First-principles data

Task: estimate the RPBE result for Al impurity in the (111) Σ7 twist grain boundary of FCC Cu (one solute atom per 1.16 nm²) (remark: the same calculation in r2SCAN missed its lab check).
Answer: energy change on moving the solute from a substitutional site in bulk Cu to the most stable segregation site -0.05 eV